When a sheet of In2GaAlSe6 is calculated with HSE06 hybrid DFT, the electron affinity is 3.91 eV.

We ran HSE06@PBE on a nanosheet of AlIn4GaTe3Se3 (under an in-plane biaxial strain of +0.75%) (remark: doubtful) and found that its electron affinity is 3.79 eV.

When a nanosheet of PtZrTiS6 (at the lattice parameters of HfZrTiS6) is calculated with HSE03, the electron affinity is 5.12 eV.

When a nanosheet of ordered VS1.5Se0.5 is calculated with HSEsol (remark: doubtful: this k-mesh is coarse for a metal), the electron affinity is 5.52 eV.